## MgCu5O8 (I-4m2), substitutional silver impurity at the copper site (AgCu) (4-fold site), 1/10 substitution
N12 results
remark: not the ground state; doubtful: it includes the strain energy of another functional's geometry
ΔE_sub: 1.27 eV

## HfSe3, I substituting for Se (3-fold site) in a sheet, 1 in 48
vdW-DF3-opt2 results
remark: doubtful: it includes the strain energy of another functional's geometry
ΔE_sub: -0.04 eV